compound & case & theory & remark & result \\
\hline
interstitial O near the SiO2/Si(111) interface & host a-SiO2, depth from interface 2: 5.6 Å, bonded neighbors: 2 Si at q = 0, 2 Si at q = -2 & HISS & one site in one model; the defect moves or rebonds away from this site; its depth differs with its charge; the same calculation in HSE06 missed its lab check & Et − Ev (0/-2), Si 0.27 eV \\
O vacancy near the interface of ZrO2/SiO2 on Si(001) & within amorphous SiO2, 2.3 Å from interface 3 (second SiO2/ZrO2 boundary), 2 Si neighbours at the site & r²SCAN & one site in one model; one charge is only metastable; includes a wider rearrangement of the stack; not converged with the cell's size; the same calculation in HSE06 missed its lab check & Et − Ev (+2/0), Si -0.39 eV \\
interstitial O near the interface of Si2N2O on Si(001) & 0.3 Å into the Si from interface 2, bonded to 2 Si at charge 0, bonded to 2 Si at charge -2 & HISS & one site in one model; a metastable level in HSE06; its rebonding leaves an atom further out short of a bond; the defect moves or rebonds away from this site; the same calculation in HSE06 missed its lab check & Et − Ev (-1/-2), Si 0.75 eV \\
interstitial H near the interface of HfSiO4 on Si(001) & 0.6 Å into the Si from interface 1, the upper (001) face of Si against HfSiO4, bonded to 1 O at charge +1, bonded to 2 Hf at charge -1 & HSE & one site in one model; one charge is only metastable; its depth differs with its charge; this method missed its lab check & Et − Ev (+1/0), Si 1.94 eV; (+1/0) charge transition level below the CBM of Si -0.82 eV; (+1/0) charge transition level above the a-HfSiO4 VBM 4.71 eV; conduction band minimum of amorphous HfSiO4 minus the (+1/0) charge transition level 1.19 eV; Et − Ev (+1/-1), Si 1.15 eV; (+1/-1) charge transition level below the CBM of Si -0.02 eV \\
S_Si + H near the Si4O5N2/Si(001) interface & distance from interface 1 into the Si: 2.9 Å & HSE & one site in one model; one charge is only metastable; this method missed its lab check & Et − Ev (0/-1), Si 1.44 eV \\